Calculated properties

r²SCAN+rVV10 predicts that Fr<sub>2</sub>KYI<sub>6</sub> (space group Fm-3m) has a NN Y–I separation of 2.99 Å, a NN K–I separation of 3.27 Å and a NN Fr–I separation of 4.43 Å. r²SCAN + SOC gives C<sub>8</sub>H<sub>10</sub>Br<sub>3</sub>NO<sub>8</sub>Pb (space group P-1) a magnitude of the valence-band spin splitting of 0.00 meV, a VB spin-splitting coefficient α of 0.00 eV Å, an energy separation of the spin-split conduction bands of 0.00 meV and a spin-splitting parameter α of the conduction band of 0.00 eV Å. r2SCAN meta-GGA gives BaAg<sub>2</sub>Al<sub>5</sub> (space group Immm) an ε″ (interband, 0.5 eV) of 31, an ε″ (interband, 0.75 eV) of 23, an ε″ (interband, 1 eV) of 20, an ε″ (interband, 1.25 eV) of 29, an ε″ (interband, 1.5 eV) of 28 and an ε″ (interband, 2 eV) of 36. r2SCAN meta-GGA predicts that YCo<sub>2</sub>Al<sub>8</sub> (space group Pbam) has a V<sub>zz</sub> at the Y nucleus of -4.69 ×10²¹ V/m² and an Y-site field-gradient asymmetry parameter of 0.68.